r2SCAN gives an O vacancy (charge +1; the missing O was bonded to 2 Ga; nearest metals Ga at 1.9 Å, Ga at 2.4 Å, Zn at 2.7 Å, Ga at 2.9 Å and Zn at 3.0 Å) in amorphous multicomponent oxide with In, Ga and Zn cations in a mole ratio of 1:4:1 (remark: not checked against measurements; a learned potential made the glass; this form is never the stable one in HSE06) a standard deviation of the complete electron paramagnetic resonance line shape from hyperfine coupling to indium, gallium and hydrogen nuclei of 98.5 mT, a root-mean-square width of the entire electron spin resonance spectrum arising from indium, gallium and hydrogen hyperfine interactions (neglecting the nucleus that broadens it most) of 18.2 mT and a fractional spin participation ratio in a supercell of approximately 170 atoms of 0.032. r2SCAN predicts that an O vacancy (charge +1; the missing O was bonded to 2 In and 2 Zn; nearest metals In at 2.0 Å, Zn at 2.2 Å, Zn at 2.6 Å, In at 3.2 Å and In at 3.5 Å) in amorphous multicomponent oxide with In, Ga and Zn cations in a mole ratio of 4:2:3 (remark: not checked against measurements; a learned potential made the glass; it may ionize in a larger cell; this form is never the stable one in HSE06) has a standard deviation of the complete electron paramagnetic resonance line shape from hyperfine coupling to indium, gallium and hydrogen nuclei of 379.9 mT, a root-mean-square width of the entire electron spin resonance spectrum arising from indium, gallium and hydrogen hyperfine interactions (neglecting the nucleus that broadens it most) of 66.5 mT and a fractional spin participation ratio in a supercell of approximately 170 atoms of 0.086. HSE06 on r²SCAN geometries gives interstitial H (charge 0; as H on metal; nearest metals Zn at 1.7 Å, Zn at 1.9 Å, Zn at 2.7 Å, In at 3.0 Å and Zn at 3.1 Å) in amorphous In-Ga-Zn oxide (In:Ga:Zn = 3:1:2) (remark: not checked against measurements; a learned potential made the glass; the structure isn't a minimum in HSE06; this form is never the stable one in HSE06) a standard deviation of the complete electron paramagnetic resonance line shape from hyperfine coupling to indium, gallium and hydrogen nuclei of 17.7 mT, a root-mean-square width of the entire electron spin resonance spectrum arising from indium, gallium and hydrogen hyperfine interactions (neglecting the nucleus that broadens it most) of 6.7 mT and a fractional spin participation ratio in a supercell of approximately 170 atoms of 0.036. HSE06 on r²SCAN geometries predicts that an O vacancy (charge +1; the missing O was bonded to 2 In and 1 Ga; nearest metals In at 2.0 Å, Ga at 2.0 Å, In at 2.7 Å, Ga at 2.9 Å and Zn at 3.3 Å) in a-InGaZnO4 (low density, 5.53 g/cc) (remark: not checked against measurements; a learned potential made the glass; this form is never the stable one in HSE06) has a standard deviation of the complete electron paramagnetic resonance line shape from hyperfine coupling to indium, gallium and hydrogen nuclei of 166.8 mT, a root-mean-square width of the entire electron spin resonance spectrum arising from indium, gallium and hydrogen hyperfine interactions (neglecting the nucleus that broadens it most) of 36.3 mT and a fractional spin participation ratio in a supercell of approximately 170 atoms of 0.046. LAK on r²SCAN geometries gives an O vacancy (charge +1; the missing O was bonded to 1 In and 2 Ga; nearest metals Ga at 1.9 Å, In at 2.2 Å, Ga at 2.4 Å, Ga at 3.4 Å and Ga at 3.7 Å) in amorphous ternary oxide containing indium and gallium in a mole ratio of 1 to 5 (remark: not checked against measurements; a learned potential made the glass; this form is never the stable one in HSE06) a standard deviation of the complete electron paramagnetic resonance line shape from hyperfine coupling to indium, gallium and hydrogen nuclei of 107.1 mT, a root-mean-square width of the entire electron spin resonance spectrum arising from indium, gallium and hydrogen hyperfine interactions (neglecting the nucleus that broadens it most) of 70.6 mT and a fractional spin participation ratio in a supercell of approximately 180 atoms of 0.037. HSE06 on r²SCAN geometries gives an O vacancy holding one H (charge 0; as H on metal; the missing O was bonded to 3 Ga; nearest metals Ga at 1.8 Å, Ga at 1.9 Å, Ga at 2.3 Å, Zn at 3.1 Å and Zn at 3.2 Å) in amorphous ternary oxide containing gallium and zinc in a mole ratio of 1 to 1 (remark: not checked against measurements; a learned potential made the glass; this form is never the stable one in HSE06) a standard deviation of the complete electron paramagnetic resonance line shape from hyperfine coupling to indium, gallium and hydrogen nuclei of 71.7 mT, a root-mean-square width of the entire electron spin resonance spectrum arising from indium, gallium and hydrogen hyperfine interactions (neglecting the nucleus that broadens it most) of 27.7 mT and a fractional spin participation ratio in a supercell of approximately 160 atoms of 0.039. HSE06 on r²SCAN geometries gives interstitial H (charge 0; as H on metal; nearest metals Zn at 1.7 Å, Ga at 2.5 Å, In at 2.8 Å, Ga at 2.9 Å and In at 2.9 Å) in amorphous multicomponent oxide with In, Ga and Zn cations in a mole ratio of 3:2:1 (remark: not checked against measurements; a learned potential made the glass; this form is never the stable one in HSE06) a standard deviation of the complete electron paramagnetic resonance line shape from hyperfine coupling to indium, gallium and hydrogen nuclei of 18.6 mT, a root-mean-square width of the entire electron spin resonance spectrum arising from indium, gallium and hydrogen hyperfine interactions (neglecting the nucleus that broadens it most) of 9.5 mT and a fractional spin participation ratio in a supercell of approximately 170 atoms of 0.028. r2SCAN gives an O vacancy (charge +1; the missing O was bonded to 3 Ga; nearest metals Ga at 1.6 Å, Ga at 2.7 Å, Ga at 2.8 Å, Ga at 3.1 Å and Ga at 3.4 Å) in amorphous ternary oxide containing gallium and zinc in a mole ratio of 5 to 1 (remark: not checked against measurements; a learned potential made the glass; this form is never the stable one in HSE06) a standard deviation of the complete electron paramagnetic resonance line shape from hyperfine coupling to indium, gallium and hydrogen nuclei of 158.5 mT, a root-mean-square width of the entire electron spin resonance spectrum arising from indium, gallium and hydrogen hyperfine interactions (neglecting the nucleus that broadens it most) of 4.7 mT and a fractional spin participation ratio in a supercell of approximately 170 atoms of 0.019. r2SCAN gives an O vacancy (charge +1; the missing O was bonded to 3 In and 1 Zn; nearest metals In at 2.3 Å, In at 2.4 Å, Zn at 2.5 Å, In at 2.8 Å and Ga at 3.0 Å) in amorphous In-Ga-Zn oxide (In:Ga:Zn = 2:1:3) (remark: not checked against measurements; a learned potential made the glass; this form is never the stable one in HSE06) a standard deviation of the complete electron paramagnetic resonance line shape from hyperfine coupling to indium, gallium and hydrogen nuclei of 487.4 mT, a root-mean-square width of the entire electron spin resonance spectrum arising from indium, gallium and hydrogen hyperfine interactions (neglecting the nucleus that broadens it most) of 5.0 mT and a fractional spin participation ratio in a supercell of approximately 160 atoms of 0.041. r2SCAN gives an O vacancy (charge +1; the missing O was bonded to 2 In, 1 Ga and 1 Zn; nearest metals Ga at 1.9 Å, In at 2.4 Å, In at 2.5 Å, Zn at 2.5 Å and In at 3.6 Å) in amorphous In-Ga-Zn oxide (In:Ga:Zn = 3:1:1) (remark: not checked against measurements; a learned potential made the glass; it may ionize in a larger cell; this form is never the stable one in HSE06) a standard deviation of the complete electron paramagnetic resonance line shape from hyperfine coupling to indium, gallium and hydrogen nuclei of 82.6 mT, a root-mean-square width of the entire electron spin resonance spectrum arising from indium, gallium and hydrogen hyperfine interactions (neglecting the nucleus that broadens it most) of 57.3 mT and a fractional spin participation ratio in a supercell of approximately 170 atoms of 0.077. LAK on r²SCAN geometries gives an O vacancy holding one H (charge 0; as H on metal; the missing O was bonded to 3 Ga; nearest metals Ga at 1.6 Å, Ga at 1.8 Å, Ga at 2.0 Å, Ga at 3.2 Å and Ga at 3.4 Å) in amorphous Ga2O3 (remark: not checked against measurements; a learned potential made the glass; this form is never the stable one in HSE06) a standard deviation of the complete electron paramagnetic resonance line shape from hyperfine coupling to indium, gallium and hydrogen nuclei of 80.5 mT, a root-mean-square width of the entire electron spin resonance spectrum arising from indium, gallium and hydrogen hyperfine interactions (neglecting the nucleus that broadens it most) of 62.9 mT and a fractional spin participation ratio in a supercell of approximately 180 atoms of 0.048. HSE06 on r²SCAN geometries gives an O vacancy (charge +1; the missing O was bonded to 1 In and 3 Zn; nearest metals Zn at 1.8 Å, In at 2.0 Å, Zn at 2.5 Å, Zn at 2.8 Å and Zn at 3.7 Å) in amorphous In-Ga-Zn oxide (In:Ga:Zn = 5:1:6) (remark: not checked against measurements; a learned potential made the glass; it may ionize in a larger cell; this form is never the stable one in HSE06) a standard deviation of the complete electron paramagnetic resonance line shape from hyperfine coupling to indium, gallium and hydrogen nuclei of 301.4 mT, a root-mean-square width of the entire electron spin resonance spectrum arising from indium, gallium and hydrogen hyperfine interactions (neglecting the nucleus that broadens it most) of 9.4 mT and a fractional spin participation ratio in a supercell of approximately 160 atoms of 0.038. r2SCAN gives an O vacancy holding one H (charge 0; with one electron trapped on metals) in amorphous In-Ga-Zn oxide (In:Ga:Zn = 1:1:2) (remark: not checked against measurements; a learned potential made the glass; such forms are almost never the stable ones; most sites may ionize in a larger cell) an average overall EPR linewidth (standard deviation) from In, Ga and H hyperfine interactions for 12 sites of 316.4 mT, a second-moment width √M2 of the whole EPR spectrum from In, Ga and H hyperfine couplings (lowest of 12 sites) of 24.1 mT, a maximum standard deviation of the full EPR spectrum due to In, Ga and H hyperfine coupling among 12 sites of 600.1 mT and a 1σ spread over 12 sites in the rms width of the full EPR spectrum due to In, Ga and H hyperfine splittings of 203.9 mT. LAK on r²SCAN geometries gives an O vacancy (charge +1; the missing O was bonded to 2 Ga and 2 Zn; nearest metals Ga at 1.9 Å, Zn at 2.4 Å, Zn at 2.4 Å, Ga at 2.7 Å and Ga at 3.5 Å) in amorphous multicomponent oxide with In, Ga and Zn cations in a mole ratio of 1:3:6 (remark: not checked against measurements; a learned potential made the glass; this form is never the stable one in HSE06) a standard deviation of the complete electron paramagnetic resonance line shape from hyperfine coupling to indium, gallium and hydrogen nuclei of 105.1 mT, a root-mean-square width of the entire electron spin resonance spectrum arising from indium, gallium and hydrogen hyperfine interactions (neglecting the nucleus that broadens it most) of 2.2 mT and a fractional spin participation ratio in a supercell of approximately 150 atoms of 0.035. r2SCAN predicts that an O vacancy (charge +1; the missing O was bonded to 2 Ga and 1 Zn; nearest metals Ga at 1.6 Å, Zn at 2.0 Å, Ga at 2.9 Å, Zn at 3.0 Å and Ga at 3.4 Å) in amorphous ternary oxide containing gallium and zinc in a mole ratio of 1 to 5 (remark: not checked against measurements; a learned potential made the glass; this form is never the stable one in HSE06) has a standard deviation of the complete electron paramagnetic resonance line shape from hyperfine coupling to indium, gallium and hydrogen nuclei of 77.0 mT, a root-mean-square width of the entire electron spin resonance spectrum arising from indium, gallium and hydrogen hyperfine interactions (neglecting the nucleus that broadens it most) of 0.5 mT and a fractional spin participation ratio in a supercell of approximately 150 atoms of 0.044. HSE06 on r²SCAN geometries gives an O vacancy holding one H (charge 0; as H on metal; the missing O was bonded to 1 In and 2 Ga; nearest metals In at 1.9 Å, Zn at 2.0 Å, In at 2.4 Å, In at 2.5 Å and Ga at 3.4 Å) in amorphous multicomponent oxide with In, Ga and Zn cations in a mole ratio of 4:1:1 (remark: not checked against measurements; a learned potential made the glass; the structure isn't a minimum in HSE06; this form is never the stable one in HSE06) a standard deviation of the complete electron paramagnetic resonance line shape from hyperfine coupling to indium, gallium and hydrogen nuclei of 380.3 mT, a root-mean-square width of the entire electron spin resonance spectrum arising from indium, gallium and hydrogen hyperfine interactions (neglecting the nucleus that broadens it most) of 5.9 mT and a fractional spin participation ratio in a supercell of approximately 170 atoms of 0.036. HSE06 on r²SCAN geometries gives an O vacancy (charge +1; the missing O was bonded to 3 Ga; nearest metals Ga at 1.9 Å, Ga at 1.9 Å, Ga at 2.1 Å, Ga at 3.5 Å and Ga at 3.6 Å) in amorphous multicomponent oxide with In, Ga and Zn cations in a mole ratio of 1:3:2 (remark: not checked against measurements; a learned potential made the glass; this form is never the stable one in HSE06) a standard deviation of the complete electron paramagnetic resonance line shape from hyperfine coupling to indium, gallium and hydrogen nuclei of 121.6 mT, a root-mean-square width of the entire electron spin resonance spectrum arising from indium, gallium and hydrogen hyperfine interactions (neglecting the nucleus that broadens it most) of 7.2 mT and a fractional spin participation ratio in a supercell of approximately 170 atoms of 0.021. r2SCAN gives an O vacancy (charge +1; the missing O was bonded to 3 In and 1 Ga; nearest metals In at 1.9 Å, Ga at 2.2 Å, In at 2.7 Å, In at 3.4 Å and In at 3.6 Å) in amorphous multicomponent oxide with In, Ga and Zn cations in a mole ratio of 2:1:1 (remark: not checked against measurements; a learned potential made the glass; this form is never the stable one in HSE06) a standard deviation of the complete electron paramagnetic resonance line shape from hyperfine coupling to indium, gallium and hydrogen nuclei of 205.0 mT, a root-mean-square width of the entire electron spin resonance spectrum arising from indium, gallium and hydrogen hyperfine interactions (neglecting the nucleus that broadens it most) of 28.1 mT and a fractional spin participation ratio in a supercell of approximately 170 atoms of 0.057. r2SCAN gives an O vacancy (charge +1; the missing O was bonded to 3 Ga; nearest metals Ga at 1.8 Å, Ga at 1.9 Å, Ga at 2.7 Å, Ga at 3.4 Å and Zn at 3.4 Å) in amorphous Ga-Zn oxide (Ga:Zn = 2:1) (remark: not checked against measurements; a learned potential made the glass; this form is never the stable one in HSE06) a standard deviation of the complete electron paramagnetic resonance line shape from hyperfine coupling to indium, gallium and hydrogen nuclei of 71.0 mT, a root-mean-square width of the entire electron spin resonance spectrum arising from indium, gallium and hydrogen hyperfine interactions (neglecting the nucleus that broadens it most) of 45.3 mT and a fractional spin participation ratio in a supercell of approximately 170 atoms of 0.049. LAK on r²SCAN geometries gives an O vacancy (charge +1; the missing O was bonded to 1 Ga and 2 Zn; nearest metals Zn at 1.7 Å, Ga at 1.9 Å, Zn at 2.5 Å, Zn at 3.4 Å and Zn at 3.4 Å) in amorphous Ga-Zn oxide (Ga:Zn = 1:2) (remark: not checked against measurements; a learned potential made the glass; this form is never the stable one in HSE06) a standard deviation of the complete electron paramagnetic resonance line shape from hyperfine coupling to indium, gallium and hydrogen nuclei of 19.9 mT, a root-mean-square width of the entire electron spin resonance spectrum arising from indium, gallium and hydrogen hyperfine interactions (neglecting the nucleus that broadens it most) of 0.2 mT and a fractional spin participation ratio in a supercell of approximately 160 atoms of 0.055. LAK on r²SCAN geometries predicts that interstitial H (charge 0; as H on metal; nearest metals Zn at 1.9 Å, Zn at 2.8 Å, Zn at 3.0 Å, In at 3.0 Å and In at 3.1 Å) in amorphous ternary oxide containing indium and zinc in a mole ratio of 5 to 1 (remark: not checked against measurements; a learned potential made the glass; this form is never the stable one in HSE06) has a standard deviation of the complete electron paramagnetic resonance line shape from hyperfine coupling to indium, gallium and hydrogen nuclei of 21.4 mT, a root-mean-square width of the entire electron spin resonance spectrum arising from indium, gallium and hydrogen hyperfine interactions (neglecting the nucleus that broadens it most) of 7.8 mT and a fractional spin participation ratio in a supercell of approximately 170 atoms of 0.023.